Calculated properties

Q: What does DFT (r2SCAN) give for a chlorine interstitial in ordered In0.25Al0.75P in P-43m (alloy with ordered site occupancies)?
A: The Q_Bader(Cl), q = +1 is -0.76 e and the Q_Bader(Cl), q = -1 is -0.99 e.